Simulation summary

With HSE06 (relaxed in HSE06), we obtain for a single N-for-O substitution in an amorphous InGaZnO4 model obtained by cooling at 3 K ps⁻¹ (original local environment of the O site: 1 Ga at 1.85 Å, 1 Zn at 1.96 Å, 2 In at 2.16 and 2.38 Å) (remark: a learned potential made the glass; not checked against measurements, and a related check on crystals missed; the RPA puts such levels lower in energy; one site in one model) a charge-state transition level (+1/-1) under the CBM of 1.32 eV.